Computed values

Calculations on a neutral Mg vacancy in MgZnO2 in R-3m (32-atom cell) with PBE (remark: doubtful: the moment doesn't fit the electron count, so bands are partly filled on this k-mesh) yield a total spin magnetic moment of the cell of 0.591 Bohr magnetons and a highest spin moment of any atom of 0.101 Bohr magnetons.